| Crystal | Case | Functional | Remark | lg(r_net / s⁻¹) per site, competing pathways excluded, T = 150 °C | lg(r_net / s⁻¹) per site, competing pathways excluded, T = 250 °C | lg(r_net / s⁻¹) per site, competing pathways excluded, T = 350 °C |
|---|---|---|---|---|---|---|
| methylated a-SiO₂ slab modeling SiOCH, bearing 2.8 Si-CH₃ groups and 1.4 OH groups per nm² | reaction O-[C4H12NSi]* + RuCp2 → O-Ru(C5H5)* + [C4H12NSi]C5H5 (RuCp2 = bis(cyclopentadienyl)ruthenium) at a full inhibitor layer of bis(dimethylamino)dimethylsilane (bound by SiMe2(NMe2)2 + H* → SiC4H12N* + C2H7N; 0.7 per nm²), cell footprint 1.45 nm², gas pressure set to 10 Pa | transition-state theory on rev-vdW-DF2//r2SCAN+rVV10 | not checked against measurements; a higher saddle may lie on the way; one patch of a glass that a learned potential made; the slab may have a lower form; with estimated vibrations | -35.7 | -28.9 | -24.3 |